DFT results

Compound, Symmetry, Case, Method, Result
trigonal Ta2SnPtSe8, P3m1, "neutral Ta vacancy defect (site 1 of 2), 36-atom host supercell", LDA, electronic density of states near the Fermi level (within about 0.4 eV) 0.362 states/eV per atom
Sc2O, -, "film with its surfaces parallel to the (101) planes, slab thickness of about 12 Å", HSE, vacuum work function 3.09 eV
Pt2Cu3, Pm, "neutral N interstitial, 30-atom cell", HSE, electronic density of states near the Fermi level (within about 0.4 eV) 0.341 states/eV per atom
orthorhombic Fe8Zr2SiGe3, Amm2, -, MACE-MPA-0 (machine-learned potential), bulk modulus B0 161 GPa
rhombohedral InScSe2(11-20), R-3m, film thickness 7.7 Å, MS2, computed electronic band gap 1.01 eV
HfZrAg2, P4mm, "(110) surface, 7.3 Å film", WC, electronic density of states near the Fermi level (within about 0.2 eV) 0.872 states/eV per atom
cubic AuNi4Sc, F-43m, -, MACE-MPA-0 (machine-learned potential), ΔHf -0.39 eV per atom
Al3B5N5P3, P1, "neutral P vacancy (next to 4 B), 32-atom cell", TASK, net magnetic moment of the simulation cell (spin only) 1.001 μ_B; largest atomic spin magnetic moment 0.322 μ_B